Calculated properties

[DFT (r2SCAN)] Ba2 Ca1 Zn6 in P6/mmm: C_abs/V of a small sphere in water (400–700 nm) = 40 μm²/μm³, C_abs/V of a small sphere in water (700–1350 nm) = 5.1 μm²/μm³
[DFT (r2SCAN)] ordered Rb0.5Li1.5S in C2/m: mean Bader atomic volume of rubidium = 29.5 Å³, mean Bader atomic volume of lithium = 3.7 Å³, mean Bader atomic volume of sulfur = 41.7 Å³
[DFT (r2SCAN)] ScNiZn5 in P4/mmm: abs(CQ) for Ni = 1.43 MHz, position of the highest-frequency peak in the nickel NQR spectrum = 0.717 MHz
[r2SCAN + SOC] Ca3 O6 Te1 in R3: valence-band spin splitting = 0.00 meV, spin splitting of the conduction band = 0.00 meV
[r2SCAN+U] NiGaF6 in R-3: electron density-of-states effective mass = 12 m_e, CB effective density of states at room temperature = 1.1e+21 cm^-3, energy separation to the next conduction band of the same spin = 1.42 eV, hole effective mass = 5.3 m_e, mh* (DOS) = 10 m_e, 300 K effective density of valence-band states NV = 8.1e+20 cm^-3
[DFT (r2SCAN)] Ba1 Ga6 Pt4 in P-6m2: average volume per atom = 17.8 Å³/atom
[r2SCAN+rVV10] SrCaPb2Cl8 in P2/m: ΔEf = -2.10 eV atom⁻¹
[DFT (r2SCAN)] F2 Li1 O2 V1 in P2_1/m: closest V–O contact distance = 1.58 Å, closest V–F contact distance = 1.88 Å, closest Li–F contact distance = 1.98 Å